Tl2Sn2S3 [C2/m] / HSE06 / theoretical electronic band gap: 0.58 eV
Ti2Zr2GeSi [P4mm] / MACE-MPA-0 (machine-learned potential) / Hill shear modulus: 52.74 GPa / Young's modulus (Voigt–Reuss–Hill average): 137.6 GPa / second-order elastic constant C11: 144.9 GPa / second-order elastic constant C12: 109.4 GPa / second-order elastic constant C13: 71.97 GPa / second-order elastic constant C33: 278.1 GPa